Calculated properties

HSE06 ΔSCF on r2SCAN+rVV10 geometries predicts that a surface Hf atom (bonded to 5 O and F, and to Cl of the adsorbate; 3.3 Å below the adsorbate-free surface's top heavy atom) beside intact adsorbed AlMe2Cl on amorphous HfO2 surface with F at an areal density of 6.7 atoms/nm² (0.84 nm⁻² coverage) (remark: its lab check passed, but had no case like this; one small patch, and a learned potential made the glass; the surface is metastable, as it has a lower form; its calibration, in a metal, may not carry over; less sure for a transition metal in a compound) has a Hf 4f7/2 BE (vs. E_vac of the adsorbate-free surface, one-point calibration to experiment) of 22.74 eV.